DFT results

Ti3NbAl2 [P-3m1] by r²SCAN -> hydrostatic bulk modulus 130 GPa